Hf4Pt3Au in No. 6 by SevenNet-0 (machine-learned potential) → lowest optical phonon at the zone centre (negative if imaginary) 29.99 cm⁻¹
PbZn4S2Te3 in Cm by DFT-r2SCAN → calculated band gap 1.73 eV
PdCuSn6 in No. 2 by SOGGA (remark: doubtful: it includes the strain energy of another functional's geometry) → energy of formation -0.14 eV per atom
ordered KSbS0.5Se1.5 in No. 1, 4 GPa by DFT-HSE06 → longest distance from Sb to its first shell of neighbours 2.868 Å, change in volume -18.99 %
In3AlP3Bi in No. 6 by PET-OMAD-S (machine-learned potential) → shear modulus (Hill average) 23.63 GPa, Young's modulus (Hill average) 62.18 GPa, Poisson's ratio (Hill average) 0.315, longitudinal speed of sound in a polycrystal 4.089 km/s, transverse speed of sound in a polycrystal 2.124 km/s, elastic Debye temperature 236.8 K
BaPtTeS6 in No. 162 by DFT-r2SCAN → density 4.490 g/cm³, mean distance to the nearest neighbour 2.527 Å, lattice constant a 6.324 Å, lattice constant c 13.93 Å
WTa in No. 35 by DFT-PBEsol → density of states within about 0.2 eV of the Fermi level 0.704 states/eV per atom
Al4MnPd5 in No. 123 by DFT-PBEsol (remark: not the ground state) → elastic Debye temperature 336.8 K